optB88-vdW//rev-vdW-DF2 predicts that the Al(CH<sub>3</sub>CH(CH<sub>2</sub>)CH<sub>3</sub>)2Cl surface species on the (Al,Ir)-terminated IrAl(110) facet (remark: the same calculation in rev-vdW-DF2 missed its lab check; an adsorbate has partly split) has an adsorption energy ΔE<sub>ads</sub> (exothermic negative) of -2.26 eV and a formation energy relative to Al(s), CH<sub>4</sub>(g), HCl(g) and H<sub>2</sub>(g) of 1.51 eV.
vdW-DF2 predicts that RuCp2 adsorbed on bare TiN(111), ending in Ti (adsorbed as the whole molecule, 1.08 per square nanometre) (remark: the same calculation in r2SCAN+rVV10 missed its lab check; partly dissociated, with a bond stretched by over 18%; at best metastable, as a reacted form is lower in r2SCAN+rVV10) has an adsorbate binding energy E<sub>b</sub> (more negative = stronger binding) of -2.82 eV.
RPBE//rev-vdW-DF2 predicts that CH<sub>4</sub>_ad on N-term. ε-TaN(10-11) (remark: the same calculation in rev-vdW-DF2 missed its lab check) has an adsorption energy ΔE<sub>ads</sub> (exothermic negative) of -0.02 eV.
ωB97M-V//r2SCAN+rVV10 gives CF2 adsorbed on a free monolayer of h-BN (coverage 0.74 per nm², intact) (remark: not checked against measurements) an adsorbate binding energy E<sub>b</sub> (more negative = stronger binding) of -0.18 eV.
ωB97M-V//r2SCAN+rVV10 predicts that H<sub>2</sub>S on clean Si(100)-p(2×2) with buckled dimers (adsorbed as the whole molecule, 0.85 per square nanometre) (remark: the same calculation in r2SCAN+rVV10 missed its lab check; at best metastable, as a reacted form is lower in r2SCAN+rVV10) has an adsorbate binding energy E<sub>b</sub> (more negative = stronger binding) of -0.98 eV.
vdW-DF2 predicts that H2S adsorbed on W(110), with half a layer of O in threefold hollows (2×1) (coverage 0.88 per nm², intact) (remark: not checked against measurements; at best metastable, as a reacted form is lower in r2SCAN+rVV10) has an adsorbate binding energy E<sub>b</sub> (more negative = stronger binding) of -0.41 eV.
rev-vdW-DF2//r2SCAN+rVV10 predicts that Co2(CO)8 adsorbed on hydroxylated α-Al2O3(0001), with 15.3 bridging OH per nm² (coverage 0.73 per nm², intact) (remark: not checked against measurements) has an adsorbate binding energy E<sub>b</sub> (more negative = stronger binding) of -0.49 eV.
RPA@PBEsol//r2SCAN+rVV10 predicts that ZrCl<sub>4</sub> on trimethylsilylated α-cristobalite SiO<sub>2</sub>(101) (2.4 OSiMe3 and 2.4 OH per nm²) (adsorbed as the whole molecule, 0.61 per square nanometre) (remark: not checked against measurements; distant slab atoms move, so it may depend on the cell's size; one of several forms of this termination) has an adsorbate binding energy E<sub>b</sub> (more negative = stronger binding) of -0.68 eV.
r2SCAN+rVV10 gives TiCl<sub>4</sub>/fluorinated m-ZrO<sub>2</sub>(-111) (18.0 F nm⁻²) (adsorbed as the whole molecule, 0.75 per square nanometre) (remark: not checked against measurements; partly dissociated, with a bond stretched by over 18%; the surface is metastable, as it has a lower form; a bond of the surface opens) an adsorbate binding energy E<sub>b</sub> (more negative = stronger binding) of -0.97 eV.
optB88-vdW//rev-vdW-DF2 gives the SiCl<sub>2</sub>I<sub>2</sub> adsorbate on (021)-oriented C49 TiSi<sub>2</sub> terminated by its Si plane (lattice constants a < c < b) (remark: the same calculation in rev-vdW-DF2 missed its lab check) an adsorption energy ΔE<sub>ads</sub> (exothermic negative) of -0.69 eV and a ΔE<sub>form</sub> (ref. HCl(g), SiH<sub>4</sub>(g), HI(g), H<sub>2</sub>(g)) of -3.64 eV.
r2SCAN+rVV10 predicts that MeSO3H adsorbed on 4H-SiC(0001), with one OH on each top Si atom (adsorbed as the whole molecule, 1.02 per square nanometre) (remark: not checked against measurements; an idealized termination) has an adsorbate binding energy E<sub>b</sub> (more negative = stronger binding) of -0.80 eV.
RPBE//rev-vdW-DF2 gives HiPr-amd adsorbed on Al/Co-terminated CoAl(110) (HiPr-amd: N,N'-diisopropylacetamidine) (remark: the same calculation in rev-vdW-DF2 missed its lab check; the program warned about an electronic state) an adsorption energy ΔE<sub>ads</sub> (exothermic negative) of 0.53 eV and an E<sub>form</sub> (ref. CH<sub>4</sub>(g), NH<sub>3</sub>(g), H<sub>2</sub>(g)) of 8.78 eV.